DFT results

crystal & system & theory & remark & result \\
\hline
Si2H6 adsorbed on amorphous Si3N4 with 4.3 NH2 and 4.3 NH per nm² & coverage 0.86 per nm², intact & r²SCAN+rVV10 & not checked against measurements; one small patch, and a learned potential made the glass; the surface is metastable, as it has a lower form & E$_{ads}$ (negative for stable adsorption) -0.49 eV \\
SO$_{2}$ on partially silylated alpha-cristobalite SiO$_{2}$(101) with 2.4 OSiMe3 and 2.4 OH per nm² & 0.61 intact molecules per nm² & rev-vdW-DF2//r²SCAN+rVV10 & not checked against measurements; distant slab atoms move, so it may depend on the cell's size; one of several forms of this termination; at best metastable, as a reacted form is lower in r2SCAN+rVV10 & E$_{ads}$ (negative for stable adsorption) -0.49 eV \\
HF on Si(111) whose top Si atoms each carry one H & 0.87 intact molecules per nm² & r²SCAN+rVV10 & not checked against measurements & E$_{ads}$ (negative for stable adsorption) -0.14 eV \\
ZnEt2 adsorbed on hydroxylated monoclinic HfO2(-111), with 2.3 terminal OH and 2.3 bridging OH per nm² & 0.76 intact molecules per nm² & HSE06-D3//r²SCAN+rVV10 & not checked against measurements & E$_{ads}$ (negative for stable adsorption) -1.62 eV \\
GaEt3 adsorbed on hydroxylated α-Al2O3(0001), with 15.3 bridging OH per nm² & 0.73 intact molecules per nm² & HSE06-D3//r²SCAN+rVV10 & not checked against measurements & E$_{ads}$ (negative for stable adsorption) -1.35 eV \\
Zn(C$_{2}$H$_{5}$)(acac)* on Mo(110) & acac: acetylacetonate & optB88-vdW//rev-vdW-DF2 & the same calculation in rev-vdW-DF2 missed its lab check; some starts fell apart, so it may be short-lived & adsorption energy (negative values indicate binding) -3.43 eV; ΔE$_{form}$ (ref. Zn(s), CH$_{4}$(g), H$_{2}$O(g), H$_{2}$(g)) 3.35 eV \\
RuO$_{4}$ adsorbed on CO-precovered Ru(0001) with 5.9 CO per nm² & slab area 1.02 × 10⁻¹⁴ cm² per cell & optB88-vdW//rev-vdW-DF2 & the same calculation in rev-vdW-DF2 missed its lab check on clean surfaces; a pose with a barely broken bond is lower; an adsorbed state may be short-lived; it may split as it lands & adsorption energy (negative values indicate binding) -2.88 eV \\
In(NMe2)3 adsorbed on amorphous InGaZnO4 with 6.9 OH per nm² & 0.86 intact molecules per nm² & RPBE-D3//r²SCAN+rVV10 & not checked against measurements; one small patch, and a learned potential made the glass; counts from the monomer, though the vapour can be largely dimers; the surface is metastable, as it has a lower form & E$_{ads}$ (negative for stable adsorption) -2.70 eV \\